First-principles data

With GW (G₀W₀@PBE), we obtain for Be3ZnO4 in Amm2 a calculated minimum vertical band gap of 5.911 eV.
Calculations on In4Se3S in R3m (-2.4% biaxial strain in (0001), no Poisson relaxation) with HSE06 hybrid DFT yield a calculated minimum vertical band gap of 1.148 eV.